DFT results

1. solid W(C4H6F3O)4O (C4H6F3O has SMILES CC(C)([O-])C(F)(F)F), molecular crystal, space group C2/c, 2 formula units per primitive cell: r2SCAN+rVV10//rev-vdW-DF2 (remark: the same calculation in rev-vdW-DF2 missed its lab check on differences between like compounds; melting and decomposition are ignored; a very soft mode may overstate the entropy and pressure) log₁₀(P$_{sat}$/Pa) at 25 °C -7.0, log₁₀(P$_{sat}$/Pa) at 100 °C -2.1, log₁₀(P$_{sat}$/Pa) at 150 °C 0.1, log₁₀(P$_{sat}$/Pa) at 200 °C 1.9, sublimation point at 1 Torr 479 K
2. formation of a rearranged CHClCH⁺ ion via e⁻ + C$_{2}$H$_{3}$Cl → CHClCH⁺ + H + 2e⁻ in the gas phase, parent molecule: chloroethylene: PBE0-D3(BJ)//ωB97X-D3(BJ) thermodynamic threshold (T = 0 K) 12.63 eV
3. peroxide defect (q = +2) formed by hole self-trapping in amorphous Ga-Zn oxide with Ga:Zn = 1:5, within a few Å of an O atom contributing to the VBM, initially fourfold coordinated by Zn (1.93, 2.01, 2.04, 2.08 Å): r²SCAN (remark: a learned potential made the glass; not checked against measurements, and a related check on crystals missed; one site in one model; the holes would rather be in the valence band) E$_{c}$ − ε(2+/0) 1.68 eV, ε(2+/0) − E$_{v}$ -0.35 eV
4. Ni adatom on free-standing 1H-WS$_{2}$ monolayer with a W monovacancy, adsorbed state, 80-atom supercell of the sheet: r2SCAN+rVV10 HOMO energy referenced to vacuum at the atom-bearing face -5.46 eV, E$_{LUMO}$ vs. vacuum level on the side with the atom -4.90 eV
5. HfI4 adsorbed on hydroxylated monoclinic ZrO2(-111), with 4.5 bridging OH per nm², coverage 0.75 per nm², intact: r2SCAN+rVV10 (remark: not checked against measurements; a bond of the surface opens) adsorption energy (negative if bound) -3.30 eV
6. the aqueous cleavage of the Al-O bond of Al(OH)2(H2O)-OSi(OH)3 (a cluster model of a silicate of Al) by HF2⁻, 3 further explicit waters, etchant at 1 mol/L, a path on which the metal first binds the new group: DLPNO-CCSD(T)/CBS//B3LYP-D4 plus ωB97M-V/SMD solvation (remark: this method missed its lab check; includes the metal's uptake of water; the metal may hold too few waters; forms with a further bridge, which can be much lower, were left out) Gibbs free energy of the third intermediate (bond intact, new non-water ligand on the metal) relative to the separated reactants at 25 °C -43.4 kJ mol⁻¹, G$_{rel}$ of the product complex (25 °C, reference: infinitely separated reactants) -68.2 kJ mol⁻¹
7. Pca2_1 Hf$_{0.5}$Zr$_{0.5}$O$_{2}$ (100) slab in vacuum (6 cation layers), polar axis along c, alternating Hf and Zr planes, 1 NH$_{3}$ adsorbed per 26 Å² surface cell on each side: r2SCAN+rVV10 (remark: not checked against measurements) mean metal–NH$_{2}$ distance for NH$_{2}$ bonded to 2 metal atoms at the positive polar face 2.24 Å, average net Bader charge of 2-fold cation-coordinated NH$_{2}$ at the positive polar surface -0.57 e, mean bond distance from O to its 2 nearest-neighbor cations at the surface the polarization points toward 2.01 Å, mean Bader charge q$_{B}$ of μ_2-O at the surface on the positive side of the polarization -1.26 e, mean bond distance from O to its 3 nearest-neighbor cations at the surface the polarization points toward 2.15 Å, mean Bader charge q$_{B}$ of μ_3-O at the surface on the positive side of the polarization -1.35 e
8. bare monoclinic WO3(001), etch step CH3Cl(g) → CH3 (on 1 O) + Cl (on 1 W) (CH3Cl breaking its C-Cl bond), 1.08 nm² cell: transition-state theory on rev-vdW-DF2//r2SCAN+rVV10 (remark: not checked against measurements) log10 of the pseudo-first-order rate constant in s⁻¹ per free site, from the gas at 1 Torr and 25 °C -18.3, log10 of the pseudo-first-order rate constant in s⁻¹ per free site, from the gas at 1 Torr and 250 °C -9.9, log10 of the pseudo-first-order rate constant in s⁻¹ per free site, from the gas at 1 Torr and 600 °C -5.3, log10(k/s⁻¹) from the adsorbed state at 25 °C -16.0, log10(k/s⁻¹) from the adsorbed state at 250 °C -4.0, log10(k/s⁻¹) from the adsorbed state at 600 °C 2.4
9. a shorted capacitor of tetragonal (P4mm) PbTiO3 (001) between Rh-ended RhAl(001) electrodes, 17 cation planes thick, ending in TiO2, CsCl-type RhAl strained to fit the film, abrupt single-domain model: RPBE on r2SCAN+rVV10 geometries (remark: the same calculation in HSE06 missed its lab check; the electrode is strained by up to 7.8%; carriers spilled into the film in r2SCAN+rVV10, so barriers and fields reflect a pinned band edge, not the interface) electron barrier Φ$_{e}$ at the interface with negative bound polarization charge 0.68 eV, n-type Schottky barrier with polarisation pointing towards the interface -0.31 eV, Φ$_{p}$ (P pointing away from the interface) 1.06 eV, φ$_{Bp}$ at the interface where P points from the film into the electrode 2.04 eV
10. amorphous-phase AlOF, reaction Al* + 3 F* + 3 Zn(C2H5)2(g) → Al vacancy + Al(C2H5)3(g) + 3 ZnF(C2H5)(g) at a top Al atom (originally bonded to 4 F and 2 O), rebuilt surface structure, A$_{cell}$ = 1.39 nm²: rev-vdW-DF2//r2SCAN+rVV10 (remark: r2SCAN+rVV10 missed its lab check on which materials etch; one site of one small amorphous model) ΔE$_{rxn}$ per atom removed (overall reaction) 6.86 eV
11. near-interface O vacancy in SiO$_{2}$/Si(001), within a-SiO$_{2}$, 1.5 Å beyond interface 2, first shell of 2 Si: TASK (remark: one site in one model; shallow levels aren't counted) defect charge stable across the Si bandgap 0.00 e
12. antipolar orthorhombic (Pbca) ZrO2 with In on 6.25% of the cation sites and compensating vacancies on 1.56% of the O sites, stress-free, one quasi-random Zr30In2O63 cell: r²SCAN (remark: not checked against measurements) energy above the polar orthorhombic phase (Pca2_1) -7.1 meV per formula unit
13. Σ13 (31-40) twin boundary in WC-type WC: GGA-PBEsol (remark: not checked against measurements) separation energy 5.10 J/m2
14. Si, osmium interstitial (Os$_{i}$), charge 0, spin 1, about Td symmetry, nucleus: Os with 10 Si at 2.45 to 2.72 Å, part of the defect and with the most spin: PBEsol on HSE06 geometries (remark: transition-metal guests' couplings missed their lab check; much of the isotropic part may be the PAW potential's error; the PAW potential made test molecules' isotropic parts too large; the orbital term is left out, and may be large; the isotropic part lacks core polarization) A$_{iso}$(¹⁸⁹Os) -60.1 MHz
15. Sc5Rh2In4 (Pbam), r2SCAN structure, axes c < a < b: LAK + Boltzmann transport with a constant relaxation time (remark: the same calculation in r2SCAN missed its lab check on Hall coefficients for a constant mean free path; a component's sign depends on the scattering that is assumed; so anisotropic that a polycrystal's value can lie far from the mean) ordinary Hall coefficient R$_{0}$ at 295 K in a weak field parallel to a (negative for electron-like carriers) -1.12 ×10⁻¹⁰ m³/C, weak-field ordinary Hall coefficient at 295 K with the magnetic field along the b axis -0.783 ×10⁻¹⁰ m³/C, low-field ordinary Hall coefficient R$_{H}$ at 295 K for B ∥ c -6.82 ×10⁻¹⁰ m³/C, directional mean of the ordinary Hall coefficient for ω$_{cτ}$ ≪ 1 at 295 K (R$_{H}$ < 0 for electrons) -2.91 ×10⁻¹⁰ m³/C
16. an extra H atom in amorphous TiSi, mean over cells: r2SCAN on a learned potential's geometries (remark: a learned potential made the glass; too high, as those sites weren't relaxed in DFT) median energy of its other sites above the most stable 1.00 eV
17. bare (0001)-oriented ruthenium surface, C atom (in C9H9O3Ru; bonded to 3 C and Ru, and to Ru of the surface) of the adsorbed product of the step Ru(dmbd)(CO)3 → C9H9O3Ru* + H* (Ru(dmbd)(CO)3 dissociates at a C-H bond of one of the diene's methyls; dmbd = 2,3-dimethylbutadiene), areal coverage of 0.99 per square nanometer: r2SCAN ΔSCF on r2SCAN+rVV10 geometries (remark: its lab check passed, but had no case like this; the product may have lower forms) BE(C 1s) relative to the Fermi edge with single-line experimental calibration 285.03 eV
18. Ge, substitutional zirconium impurity (Zr$_{Ge}$), neutral, Zr relaxed off-center, defect concentration 1 × 10²⁰ cm⁻³: HSE06 (partly with r2SCAN force constants) + T-matrix and Boltzmann transport (remark: the same calculation in r2SCAN missed its lab check; from a small supercell, whose images affect the defect strongly) ⟨τ$_{ph}$-def⁻¹⟩ at 0.5 THz (IFC perturbation only) 0.13 ns⁻¹, ⟨τ$_{ph}$-def⁻¹⟩ at 1 THz (IFC perturbation only) 2.8 ns⁻¹, ⟨τ$_{ph}$-def⁻¹⟩ at 1.5 THz (IFC perturbation only) 33 ns⁻¹, ⟨τ$_{ph}$-def⁻¹⟩ at 2 THz (IFC perturbation only) 130 ns⁻¹, ⟨τ$_{ph}$-def⁻¹⟩ at 3 THz (IFC perturbation only) 72 ns⁻¹, ⟨τ$_{ph}$-def⁻¹⟩ at 4 THz (IFC perturbation only) 40 ns⁻¹
19. α-cristobalite SiO$_{2}$(101) terminated by 4.9 non-geminal single silanol groups per nm², reaction O-Hf(NEt2)3* → O-Hf(NEt2)(NEtCHMe)* + HNEt2 (hydrogen transfer between ligands; following O-H* + Hf(NEt2)4 → O-Hf(NEt2)3* + HNEt2; the grafted Hf is bonded to one O and one OH of the surface), in-plane supercell area 1.63 nm²: r2SCAN+rVV10 Bader charge of the reacting Hf atom at the transition state 2.50 e, Bader charge of the reacting C atom at the transition state 0.00 e, Bader charge of the reacting H atom at the transition state 0.30 e, Bader charge of the reacting N atom at the transition state -1.23 e
20. monoclinic (P21/c) ZrO2 with Y on 6.25% of the cation sites and Ta on 6.25% of the cation sites, clamped to the polar phase's (001) plane at -2% biaxial strain, in its own lowest orientation, one quasi-random Zr28Y2Ta2O64 cell: HSE06 on r2SCAN+rVV10 geometries (remark: not checked against measurements) relative energy (polar Pca2_1 film = 0) -42.7 meV per formula unit
21. amorphous InGaZnO_x (In/Ga/Zn molar ratio 1/3/2), In atom (bonded to 5 O at 2.05 to 2.28 Å), pristine, quenched model 1: HSE06 on r2SCAN geometries (remark: such values missed their lab check, which had only other elements; a learned potential made the glass) ¹¹⁵In nuclear quadrupole coupling constant (C_Q) -180 MHz
22. the reaction BF2* → BF* + F* on Mo(321) precovered with 23.4 B per nm², 1.11 nm² cell: harmonic transition-state theory on rev-vdW-DF2 (remark: this method missed its lab check on clean surfaces' barriers; the layer has a lower arrangement that the search missed; the barrier may be too high, as the path starts above the reactants' lowest state; the surface itself rearranges; the layer rearranges into a lower form than its reference) log10 k$_{fwd}$ (s⁻¹) at 200 °C 0.9, log10 k$_{fwd}$ (s⁻¹) at 300 °C 2.8, log10 k$_{fwd}$ (s⁻¹) at 400 °C 4.3
23. Pd–Cl bond cleavage on electron attachment to gas-phase PdCl giving Cl⁻ and neutral Pd: PBE0-D3(BJ)//ωB97X-D3(BJ) (remark: not checked against measurements) thermodynamic threshold (T = 0 K) -0.54 eV
24. gas-phase negative ion formation via e⁻ + SiH$_{2}$Br$_{2}$ → SiH$_{2}$Br⁻ + Br: ωB97M-V//ωB97X-D3(BJ) (remark: not checked against measurements) thermodynamic threshold (T = 0 K) 1.84 eV